Formula & Symmetry & Case & Method & Remark & Result \\
\hline
SrMoF$_{6}$ & P312 & - & DFT (PBEsol) & - & largest local magnetic moment (spin contribution) 1.234 μB \\
K$_{2}$NaNbO$_{4}$ & I-4 & - & DFT (PBEsol) & - & formation enthalpy -2.21 eV/atom \\
Ti$_{4}$AgC$_{3}$ & P6$_{3}$/mmc & gold-on-silver substitution, doped with 25% gold & r2SCAN+SOC & - & electronic density of states near the Fermi level (within about 0.4 eV) 0.420 states/eV per atom \\
CaCu$_{4}$In & F-43m & - & TM & - & electronic density of states near the Fermi level (within about 0.4 eV) 0.434 states/eV per atom \\
Na$_{2}$NiO$_{2}$ & Cmc2$_{1}$ & gallium-on-nickel substitution, 1 out of 6 & EV93 & - & total spin magnetic moment of the cell 1.006 μB; largest local magnetic moment (spin contribution) 0.407 μB \\
Sr$_{2}$AuBi(1 1 0) & Fm-3m & film 5.6 angstroms in thickness & HSE12s & - & ionisation energy 3.20 eV \\
Co6Pd & R-3m & (11-20) surface, 6.3 Å film & r2SCAN meta-GGA & - & electron work function 4.53 eV \\
β-Mg$_{2}$V$_{2}$O$_{7}$ & - & arsenic-on-oxygen substitution (site 2 of 7), doped with 7.14% arsenic & GW (G₀W₀@r2SCAN) & - & calculated energy separation between the highest filled and lowest empty states 1.924 eV \\
Ag$_{3}$Cu & P4/nmm & - & r2SCAN meta-GGA & - & electronic density of states near the Fermi level (within about 0.4 eV) 0.275 states/eV per atom \\
YAlCO(11-20) & R-3m & film 8.6 angstroms in thickness & DFT-LDA & doubtful: it includes the strain energy of another functional's geometry & surface formation energy 2.06 J m⁻² \\
Ga$_{5}$AlN$_{3}$As$_{3}$(10-10) & P31m & film 10.7 angstroms in thickness & r2SCAN meta-GGA & - & mean nearest-neighbour (NN) spacing 2.043 Å; slab thickness d between the centres of the outermost atoms 10.21 Å; minimum atomic pair distance r$_{min}$ 1.865 Å \\
Na$_{2}$CdBrCl$_{3}$ & Amm2 & - & DFT (PBEsol) & - & volume 25.5 A^3/atom \\
Sc$_{2}$HfZn$_{6}$ & P6/mmm & - & DFT (PBEsol) & - & volume 16.4 A^3/atom \\
La2TaNbO8 & C2 & neutral Ta interstitial, 24-atom cell & DFT (PBEsol) & - & total spin magnetic moment of the cell 1 μB; largest local magnetic moment (spin contribution) 0.142 μB \\
Zn$_{3}$P$_{2}$O$_{8}$ & P-1 & - & r2SCAN+D3(BJ) & - & hole effective mass (harmonic mean over directions) 1.690 m_e \\
TiSnPtS$_{6}$ & Cm & two-dimensional (2D) nanosheet, layer count 1 & r2SCAN+rVV10 & - & effective mass of electrons 0.62 m_e \\